{"formula": "B2NNi2Sr", "sg": "I4/mmm", "xc": "r²SCAN", "energy of formation [eV per atom]": -0.62}
{"formula": "LaScPt2Ga2", "sg": "P-3m1", "xc": "r²SCAN", "absorption of a small sphere in water (400 to 700 nm) [μm²/μm³]": 19, "absorption of a small sphere in water (700 to 1350 nm) [μm²/μm³]": 7.0}
{"formula": "C12H8Cl2O9Pb2S2", "sg": "P-1", "xc": "r²SCAN+rVV10", "nearest neighbours (H–O) [Å]": 0.97, "nearest neighbours (H–C) [Å]": 1.08, "nearest neighbours (C–O) [Å]": 1.33, "nearest neighbours (C–C) [Å]": 1.38, "nearest neighbours (O–S) [Å]": 1.45, "nearest neighbours (C–Cl) [Å]": 1.73}
{"formula": "Mg(NO3)2", "sg": "P-3m1", "xc": "r²SCAN+rVV10", "field gradient Vzz (Mg) [×10²¹ V/m²]": 0.78, "field gradient's asymmetry (Mg)": 0.00, "quadrupole coupling size (Mg) [MHz]": 3.74, "highest NQR line (Mg) [MHz]": 1.12, "field gradient Vzz (N) [×10²¹ V/m²]": -0.55, "field gradient's asymmetry (N)": 0.00}
{"formula": "CaMgIn2Cl6", "sg": "R-3", "xc": "r²SCAN", "r2SCAN gap without the coupling [eV]": 3.90}
{"formula": "C16H16ClN3O4", "sg": "P-1", "xc": "r²SCAN+rVV10 shifted to the HSE06 gap", "onset of direct absorption at 1 per μm [eV]": 4.38, "calculated onset above band gap [eV]": 0.02, "onset of direct absorption at 10 per μm [eV]": 5.07, "direct absorption at 589 nm [per μm]": 0.00, "efficiency of an ideal solar cell 0.5 μm thick by direct absorption [%]": 0.0}
{"formula": "AgCa6PtSr2", "sg": "Fm-3m", "xc": "r²SCAN", "elastic constant (C11) [GPa]": 39.0, "elastic constant (C12) [GPa]": 16.0, "elastic constant (C44) [GPa]": 9.8}
{"formula": "Ba2MgNpS5", "sg": "Cmc21", "xc": "r²SCAN+rVV10 shifted to the HSE06 gap", "calculated onset above band gap [eV]": 0.07, "onset of direct absorption at 10 per μm [eV]": 3.36, "direct absorption at 589 nm [per μm]": 0.00, "efficiency of an ideal solar cell 0.5 μm thick by direct absorption [%]": 8.2}